DFT results

polar orthorhombic (Pca21) Hf₀.₅Zr₀.₅O₂ with Y on 6.25% of the cation sites and compensating vacancies on 1.56% of the O sites, film orientation (001), biaxial strain -3%, alloy model: one Hf₁₅Zr₁₅Y₂O₆₃ SQS, domain state: single, tensor axes: 1 = long axis, 3 = P direction from the fluorite reference; r²SCAN (remark: not checked against measurements; functionals disagree widely); e33 -0.38 C/m²
w-Al₀.₆₇Sc₀.₃₃N:(Be,O) with Be substituting 4.17% of cations and O substituting 4.17% of anions, zero stress, one Al₃₀Sc₁₆Be₂N₄₆O₂ special quasirandom structure (SQS), single-domain; r²SCAN+rVV10 (remark: not checked against measurements); e33 2.62 C/m²; e31 -0.66 C/m²; e15 -0.22 C/m²; e31,eff of a substrate-clamped thin film -2.29 C/m²
polar orthorhombic (Pca21) ZrO₂ with Sc on 6.25% of the cation sites and compensating vacancies on 1.56% of the O sites, film orientation (001), biaxial strain -1%, alloy model: one Zr₃₀Sc₂O₆₃ SQS, domain state: single, tensor axes: 1 = long axis, 3 = P direction from the fluorite reference; r²SCAN (remark: not checked against measurements); e33 -0.91 C/m²; e31 -1.10 C/m²; e32 -1.69 C/m²; e15 -0.13 C/m²; e24 0.78 C/m²
polar orthorhombic (Pca21) Hf0.5Zr0.5O2, (001) film at -2% biaxial strain, one quasi-random Hf16Zr16O64 cell, single domain, axis 1 the long one and 3 along the polarization as counted from fluorite; LDA (remark: not checked against measurements); e33 -1.05 C/m²; e31 -0.71 C/m²; e32 -1.62 C/m²; e15 0.00 C/m²; e24 0.88 C/m²